Calculated properties

With r2SCAN with HSE06 band edges, we obtain for nickel on the niobium site (NiNb) in NbSbO4 [Pna2_1] (growth conditions giving the lowest defect formation energy) (remark: further charges may be stable) a charge-state -1 formation energy (EF at the VB maximum) of 5.71 eV, a charge-state -2 formation energy (EF at the VB maximum) of 6.67 eV and a charge-state -3 formation energy (EF at the VB maximum) of 7.48 eV. With r2SCAN with HSE06 band edges, we obtain for the oxygen self-interstitial (O_i) in NaCa2IO6 [P2_1/c] (atomic chemical potentials pinned by the products of host decomposition) a charge-state +2 formation energy (EF at the VB maximum) of 0.56 eV and a charge-state +1 formation energy (EF at the VB maximum) of 1.05 eV. With r2SCAN with HSE06 band edges, we obtain for carbon on the oxygen site (CO) in alpha-PbO2-type GeO2 [Pbcn] (growth conditions giving the lowest defect formation energy) a charge-state +4 formation energy (EF at the VB maximum) of -3.33 eV, a charge-state +3 formation energy (EF at the VB maximum) of -1.63 eV and a charge-state +2 formation energy (EF at the VB maximum) of -0.02 eV. With r2SCAN with HSE06 band edges, we obtain for manganese on the zinc site (MnZn) in ZnGeAsP [Cc] (growth conditions giving the lowest defect formation energy) (remark: further charges may be stable) a charge-state +1 formation energy (EF at the VB maximum) of 0.59 eV and a charge-state 0 formation energy (EF at the VB maximum) of 0.43 eV. With r2SCAN with HSE06 band edges, we obtain for Nb on Sr's site in SrNb2O6 [P21/c] (in the growth that favours it most) (remark: further charges may be stable) a charge-state +3 formation energy (EF at the VB maximum) of -8.86 eV and a charge-state +1 formation energy (EF at the VB maximum) of -1.45 eV. With r2SCAN with HSE06 band edges, we obtain for the germanium self-interstitial (Ge_i) in orthorhombic BaGeO3 (growth conditions giving the lowest defect formation energy) a charge-state +1 formation energy (EF at the VB maximum) of 0.09 eV. With r2SCAN with HSE06 band edges, we obtain for interstitial titanium (Ti_i) in monoclinic HfO2 (growth conditions giving the lowest defect formation energy) a charge-state +1 formation energy (EF at the VB maximum) of -0.71 eV. Calculations on antisite calcium on the zirconium sublattice (CaZr) in lakargiite (CaZrO3) (growth conditions giving the lowest defect formation energy) with r2SCAN with HSE06 band edges (remark: further charges may be stable) yield a charge-state +2 formation energy (EF at the VB maximum) of 1.89 eV. With r2SCAN with HSE06 band edges, we obtain for antisite niobium on the tantalum sublattice (NbTa) in Li4TaNb3O12 [R3] (growth conditions giving the lowest defect formation energy) (remark: further charges may be stable) a charge-state +4 formation energy (EF at the VB maximum) of -3.76 eV, a charge-state +3 formation energy (EF at the VB maximum) of -3.00 eV, a charge-state +2 formation energy (EF at the VB maximum) of -1.92 eV and a charge-state 0 formation energy (EF at the VB maximum) of -0.03 eV. Calculations on niobium on the titanium site (NbTi) in rutile TiO2 (growth conditions giving the lowest defect formation energy) with r2SCAN with HSE06 band edges (remark: further charges may be stable) yield a charge-state +1 formation energy (EF at the VB maximum) of -2.88 eV and a charge-state 0 formation energy (EF at the VB maximum) of 0.36 eV. Calculations on titanium on the niobium site (TiNb) in CuNb13O33 [C2/m] (4i site, fractional coordinates 0.29, 0, 0.87, growth regime where this defect forms most readily) with r2SCAN with HSE06 band edges (remark: further charges may be stable; By its imaginary polar vibration the perfect crystal would distort at 0 K, and these numbers are for the undistorted form) yield a charge-state -1 formation energy (EF at the VB maximum) of 1.42 eV. With r2SCAN with HSE06 band edges, we obtain for the calcium self-interstitial (Ca_i) in SrCa2O3 [P-3m1] (growth conditions giving the lowest defect formation energy) (remark: further charges may be stable) a charge-state +2 formation energy (EF at the VB maximum) of -2.18 eV.